K$_{2}$CoSe$_{2}$ (Ibam) was studied in HSE06 hybrid DFT, where its calculated least direct gap equals 3.47 eV.
Within HSE06 hybrid DFT, KLi$_{4}$TlBi$_{2}$ (P4/mmm) is found to have a calculated least direct gap of 0.34 eV and a calculated band gap with spin-orbit coupling of 0.00 eV.
Within HSE06 hybrid DFT, TlHgRu$_{2}$O$_{8}$ (C2/m) is found to have a calculated least direct gap of 0.54 eV.
Within HSE06 hybrid DFT, FeCm4OS6 (P63mc) is found to have a calculated least direct gap of 2.59 eV and a calculated band gap with spin-orbit coupling of 2.49 eV.
Within HSE06 hybrid DFT, Rb$_{2}$TiBr$_{5}$ (Pmmm) is found to have a calculated least direct gap of 2.60 eV.
Within HSE06 hybrid DFT, C$_{2}$H$_{3}$N$_{3}$S (P2$_{1}$/c) is found to have a calculated least direct gap of 4.55 eV and a calculated band gap with spin-orbit coupling of 4.54 eV.
CsAgInF$_{6}$ (Imma) was studied in HSE06 hybrid DFT, where its calculated least direct gap equals 2.66 eV.
Within r²SCAN+rVV10, RbK2InBr4 (P2/m) is found to have a calculated least direct gap of 3.48 eV.
Within HSE06 hybrid DFT, PbSiH$_{2}$F$_{8}$ (C2/m) is found to have a calculated least direct gap of 6.55 eV, a calculated band gap with spin-orbit coupling of 5.90 eV and a calculated least direct gap with spin-orbit coupling of 6.04 eV.
Within HSE06 hybrid DFT, TlPCl$_{3}$ (P-1) is found to have a calculated least direct gap of 2.07 eV, a calculated band gap with spin-orbit coupling of 2.04 eV and a calculated least direct gap with spin-orbit coupling of 2.07 eV.
Within HSE06 hybrid DFT, Tl$_{5}$Se$_{2}$Br (I4/mcm) is found to have a calculated least direct gap of 0.52 eV, a calculated band gap with spin-orbit coupling of 0.38 eV and a calculated least direct gap with spin-orbit coupling of 0.38 eV.
Within HSE06 hybrid DFT, TmVO$_{3}$ (Pnma) (remark: 4f levels left out) is found to have a calculated least direct gap of 2.93 eV.
Within HSE06 hybrid DFT, Li$_{2}$HgZrF$_{8}$ (I-4) is found to have a calculated least direct gap of 6.34 eV, a calculated band gap with spin-orbit coupling of 5.93 eV and a calculated least direct gap with spin-orbit coupling of 6.12 eV.
SnMo(PO$_{4}$)$_{2}$ (C2/m) was studied in HSE06 hybrid DFT, where its calculated least direct gap equals 1.93 eV.
SrAuF6 (P-1) was studied in HSE06 hybrid DFT, where its calculated least direct gap equals 2.61 eV and its calculated band gap with spin-orbit coupling equals 2.52 eV.
MnCr$_{3}$P$_{6}$Te$_{2}$O$_{24}$ (P1) was studied in HSE06 hybrid DFT, where its calculated least direct gap equals 1.70 eV and its calculated band gap with spin-orbit coupling equals 1.57 eV.